Computed values

Pb2Ge3SeTe4 (space group Imm2) by r²SCAN → harmonic average of the effective mass of holes over crystal directions 0.262 m_e
Al4PAs3 (space group Pmm2) by HSE (remark: doubtful) → harmonic average of the effective mass of holes over crystal directions 0.279 m_e
LiMgN3O6 (space group R3m) by TASK (remark: doubtful) → harmonic average of the effective mass of holes over crystal directions 2.765 m_e
Fr5CuO2S (space group P4/mmm) by GGA-PBEsol (remark: doubtful) → harmonic average of the effective mass of holes over crystal directions 2.048 m_e
Ti2MgSrO6 (space group Fm-3m) by r²SCAN (remark: doubtful) → harmonic average of the effective mass of holes over crystal directions 1.270 m_e
CdCa3O4 (space group Pmmm) by r²SCAN (remark: doubtful) → harmonic average of the effective mass of holes over crystal directions 1.077 m_e
RbNaTe (space group P4/nmm) by GGA-PBEsol (remark: doubtful) → harmonic average of the effective mass of holes over crystal directions 0.955 m_e
Zn3BeS2Se2 (space group Pm) by r²SCAN → harmonic average of the effective mass of holes over crystal directions 0.416 m_e
cadmium pyrophosphate (space group C2/m) by r²SCAN → harmonic average of the effective mass of holes over crystal directions 1.470 m_e
BiZn2ScO6 (space group R3) by r²SCAN+D3(BJ)-ATM (remark: doubtful) → harmonic average of the effective mass of holes over crystal directions 3.388 m_e
CdZnMg4Se6 (space group C2/m) by r²SCAN → harmonic average of the effective mass of holes over crystal directions 0.856 m_e, GH 38.31 GPa, modulus of elasticity (Hill average) 96.89 GPa, νH 0.265, longitudinal wave velocity of the polycrystalline aggregate 4.886 km/s
Y2Se2Te (space group P-3m1) by r²SCAN-L → harmonic average of the effective mass of holes over crystal directions 0.345 m_e
In2SrSe4 (space group I422) by r²SCAN → harmonic average of the effective mass of holes over crystal directions 0.751 m_e
LaTeO3F (space group P-1) by GGA-PBEsol → harmonic average of the effective mass of holes over crystal directions 1.559 m_e, GH 16.17 GPa, modulus of elasticity (Hill average) 40.75 GPa, highest zone-center phonon frequency of the computed cell 760.0 cm-1, νH 0.260, longitudinal wave velocity of the polycrystalline aggregate 3.223 km/s
TiZrMg2O6 (space group C2/m) by LDA → harmonic average of the effective mass of holes over crystal directions 1.055 m_e
Al4B2N4AsP (space group Cm) by GGA-PBEsol → harmonic average of the effective mass of holes over crystal directions 0.394 m_e, GH 98.68 GPa, modulus of elasticity (Hill average) 249.2 GPa, νH 0.263, empirically estimated Vickers hardness 14.90 GPa
Zn2CdCaTe4 (space group R3m) by GGA-PBEsol → harmonic average of the effective mass of holes over crystal directions 0.372 m_e
YTlTe2 (space group R3m) by r²SCAN+rVV10 → harmonic average of the effective mass of holes over crystal directions 0.237 m_e
ZnCsSb (space group P63/mmc) by r²SCAN → harmonic average of the effective mass of holes over crystal directions 0.116 m_e
ordered In0.2Al0.8P (space group Cm) by MS-B86bl (remark: doubtful) → harmonic average of the effective mass of holes over crystal directions 0.395 m_e
Ca3S2Se (space group P-3m1) by HLE16 → harmonic average of the effective mass of holes over crystal directions 0.724 m_e
K2Tl2Se3S (space group Fmm2) by GGA-PBEsol → harmonic average of the effective mass of holes over crystal directions 0.826 m_e, GH 12.10 GPa, modulus of elasticity (Hill average) 30.69 GPa, highest zone-center phonon frequency of the computed cell 257.5 cm-1, ΔH_mix relative to KTlSe2 (I4/mcm) and KTlS2 (I4/mcm) 3.358 meV/atom, νH 0.268
Al2CaC2 (space group P-3m1) by GGA-PBEsol → harmonic average of the effective mass of holes over crystal directions 0.461 m_e, GH 113.0 GPa, modulus of elasticity (Hill average) 263.1 GPa, stiffness matrix element C11 306.8 GPa, stiffness matrix element C12 63.80 GPa
Zn4CdS4Te (space group R3m) by AM05 → harmonic average of the effective mass of holes over crystal directions 0.280 m_e
BeCu2Cl4 (space group I-42m) by r²SCAN → harmonic average of the effective mass of holes over crystal directions 2.305 m_e
Al2TeSSe (space group Cc) by GGA-PBEsol → harmonic average of the effective mass of holes over crystal directions 0.553 m_e, GH 14.94 GPa, modulus of elasticity (Hill average) 37.02 GPa, νH 0.239, longitudinal wave velocity of the polycrystalline aggregate 3.540 km/s
BiBaLi (space group P-6m2) by rev-vdW-DF2 → harmonic average of the effective mass of holes over crystal directions 0.081 m_e, GH 19.22 GPa, modulus of elasticity (Hill average) 46.65 GPa, stiffness matrix element C11 59.12 GPa, stiffness matrix element C12 14.99 GPa
BiCuO2 (space group P63/mmc) by GGA-PBEsol → harmonic average of the effective mass of holes over crystal directions 1.526 m_e, median photon energy hν for optical transitions 4.597 eV
Al2B3N4P (space group Imm2) by GGA-PBEsol (remark: doubtful) → harmonic average of the effective mass of holes over crystal directions 0.386 m_e
PdNaCsO2 (space group C2/m) by HISS (remark: doubtful) → harmonic average of the effective mass of holes over crystal directions 2.612 m_e
Zn2CdS3 (space group P3m1), +2.4% (11-20) biaxial strain, out-of-plane dimension fixed by LDA → harmonic average of the effective mass of holes over crystal directions 0.389 m_e, strain energy 13.69 meV/atom, average in-plane stress (tensile positive) 4.309 GPa
Cd2Zn4Te5Se (space group Cm) by GLLB-SC → harmonic average of the effective mass of holes over crystal directions 0.240 m_e